DFT results

Calculations on BeHg2Zn [P21] (-1.5% uniaxial strain along [001], other dimensions held) with GGA-PBEsol yield a D(E) averaged from about 0.2 eV below to about 0.2 eV above EF of 0.281 states/eV per atom, a total energy per atom referenced to zero strain of 0.782 meV per atom and a stress along the uniaxial loading direction (positive for tension) of -0.744 GPa.